First-principles data

interstitial oxygen close to the interface of a-HfO2 on 1L MoS2, a-HfO2 side, 5.5 Å from interface 1, nearest neighbors 1 Hf and 1 O (q = +1), 3 Hf (q = -2)
functional: TASK
remark: one site in one model; a metastable level in HSE06; includes a wider rearrangement of the stack; the defect moves or rebonds away from this site; its depth differs with its charge; the same calculation in HSE06 missed its lab check
(0/-1) charge transition level above the VBM of monolayer MoS2: 0.85 eV